The Ga$_{\mathrm{Al}}$ defect in MoAlB MAB phase (1 in every 10 substituted) was studied in DFT-PBEsol, where its substitutional energy equals 0.33 eV.
Within MACE-MPA-0 (machine-learned potential), the Pb$_{\mathrm{Hg}}$ defect in CsCl-type LiHg (space group Pm-3m) (1 in every 16 substituted) is found to have a substitutional energy of 0.24 eV.
Within DFT-PBEsol, Ag substituting for Cu in NiCuSi (space group F-43m) (1 in 8) is found to have a substitutional energy of 0.74 eV.
Within revPBE, the Si$_{\mathrm{N}}$ defect (next to 3 Al and 1 Ga) in Ga$_5$AlN$_3$P$_3$ (space group P3m1) (1 in every 9 substituted) (remark: doubtful: it includes the strain energy of another functional's geometry) is found to have a substitutional energy of 1.93 eV.
The La$_{\mathrm{Y}}$ defect in yttrium niobate (YNbO$_4$) (space group P2$_1$) (1 in every 4 substituted) was studied in MACE-MPA-0 (machine-learned potential), where its substitutional energy equals 0.37 eV.
The Sn$_{\mathrm{Ge}}$ defect (site 3 of 3) in SiGe (space group Imm2) (1 in every 15 substituted) was studied in DFT (LDA) (remark: doubtful: it includes the strain energy of another functional's geometry), where its substitutional energy equals 0.38 eV.
The Sb$_{\mathrm{Ge}}$ defect (site 2 of 4) in Ge$_2$SiN$_4$ (space group Pm) (1 in every 8 substituted) was studied in DFT-PBE (remark: doubtful: it includes the strain energy of another functional's geometry), where its substitutional energy equals 4.40 eV.
Ag substituting for Mg in MgRuSn4 (space group I4/mcm) (1 in 4) was studied in DFT-PBE, where its substitutional energy equals 0.55 eV.
Within PET-OMAD-S (machine-learned potential), the Pb$_{\mathrm{Ta}}$ defect in ScTaC$_2$ (space group R-3m) (1 in every 7 substituted) is found to have a substitutional energy of 7.69 eV.
Within PBE+D3, the S$_{\mathrm{P}}$ defect in K$_4$PCl (space group R-3m) (1 in every 4 substituted) (remark: doubtful: it includes the strain energy of another functional's geometry) is found to have a substitutional energy of -2.32 eV.
Fe substituting for Ni (site 1 of 2) in CoNi3Si8 (space group Pmmm) (1 in 6) was studied in DFT-PBE, where its substitutional energy equals -0.28 eV.
Within DFT (r2SCAN), the Al$_{\mathrm{Sn}}$ defect (site 1 of 3) in Sn$_3$SiGe$_4$ (space group Cm) (1 in every 12 substituted) (remark: doubtful: it includes the strain energy of another functional's geometry) is found to have a substitutional energy of -0.05 eV.
Within PET-OMAD-S+D3(BJ) (machine-learned potential), the Bi$_{\mathrm{Se}}$ defect (site 2 of 2) in gamma-gallium selenide (1 in every 14 substituted) is found to have a substitutional energy of 1.87 eV.
The S$_{\mathrm{Se}}$ defect in cadmium indium selenide (CdIn$_2$Se$_4$) (space group P-42m) (1 in every 16 substituted) was studied in DFT (r2SCAN), where its substitutional energy equals -0.05 eV.
Within AM05, the Pb$_{\mathrm{Ga}}$ defect in β-gallium nitride (1 in every 27 substituted) (remark: doubtful: it includes the strain energy of another functional's geometry) is found to have a substitutional energy of 4.47 eV.
Within SevenNet-l3i5 (machine-learned potential), W substituting for Nb in Hf2Zr3NbN6 (space group P3m1) (1 in 4) is found to have a substitutional energy of 2.67 eV.
The N$_{\mathrm{O}}$ defect (3-fold site) in SrAg$_4$PbO$_4$ (space group C2) (1 in every 12 substituted) was studied in DFT-PBE, where its substitutional energy equals 3.96 eV.
Within DFT (r2SCAN), B substituting for C (site 3 of 4) in Si2CGe (space group P3m1) (1 in 12) is found to have a substitutional energy of -1.06 eV.
Within PET-OMat-S (machine-learned potential), the Ag$_{\mathrm{Ni}}$ defect in RuCoNi$_2$Si$_8$ (space group Cmmm) (1 in every 4 substituted) is found to have a substitutional energy of 2.68 eV.
The S$_{\mathrm{P}}$ defect in Al$_4$PAs$_2$Sb (space group Pmm2) (1 in every 4 substituted) was studied in MACE-MPA-0 (machine-learned potential), where its substitutional energy equals -0.20 eV.
Within DFT-PBEsol, the Pb$_{\mathrm{Li}}$ defect in antifluorite lithium oxide (1 in every 16 substituted) is found to have a substitutional energy of 6.70 eV.
Within DFT (r2SCAN), the Ta$_{\mathrm{V}}$ defect in NbVN$_2$ (space group Pmm2) (1 in every 8 substituted) is found to have a substitutional energy of -0.21 eV.
The As$_{\mathrm{O}}$ defect (next to 1 Hf and 2 Ru) in HfRu$_2$IrO$_8$ (space group Immm) (1 in every 16 substituted) was studied in MACE-MPA-0 (machine-learned potential), where its substitutional energy equals 4.63 eV.
Within DFT-PBE, the Ga$_{\mathrm{Si}}$ defect in SnSiGe$_2$ (space group R3m) (1 in every 7 substituted) is found to have a substitutional energy of -0.29 eV.
Bi substituting for Sn in BaSnF6 (space group R-3) (1 in 4) was studied in PBE+D3 (remark: doubtful: it includes the strain energy of another functional's geometry), where its substitutional energy equals 2.75 eV.
The As$_{\mathrm{S}}$ defect in zinc sulfide (ZnS) (space group P3m1) (1 in every 18 substituted) was studied in DFT-PBE, where its substitutional energy equals 2.54 eV.
Within DFT-PBEsol, the Au$_{\mathrm{Rh}}$ defect in Ti$_2$Ru$_3$RhAl$_2$ (space group P4/mmm) (1 in every 4 substituted) is found to have a substitutional energy of 1.04 eV.
The Cu$_{\mathrm{Ni}}$ defect (next to 4 Al and 10 Ni) in Ni$_3$Al$_2$ (space group P4/mmm) (1 in every 24 substituted) was studied in MACE-MPA-0 (machine-learned potential), where its substitutional energy equals 0.34 eV.
The P$_{\mathrm{C}}$ defect (4-fold site) in WSiC$_2$ (space group P6$_3$mc) (1 in every 16 substituted) was studied in DFT (r2SCAN) (remark: doubtful: it includes the strain energy of another functional's geometry), where its substitutional energy equals -0.48 eV.
Within DFT (LDA), the Mg$_{\mathrm{Bi}}$ defect (next to 1 Se and 5 Te) in BiSbSeTe$_2$ (space group P1) (1 in every 6 substituted) (remark: doubtful: it includes the strain energy of another functional's geometry) is found to have a substitutional energy of -1.05 eV.
The Tl$_{\mathrm{Sn}}$ defect in SnGe$_5$Si$_2$ (space group P3m1) (1 in every 4 substituted) was studied in DFT-PBE, where its substitutional energy equals 0.73 eV.
The Fe$_{\mathrm{W}}$ defect (site 1 of 2) in W$_3$MoSi$_8$ (space group Cmmm) (1 in every 9 substituted) was studied in SevenNet-0 (machine-learned potential), where its substitutional energy equals 0.72 eV.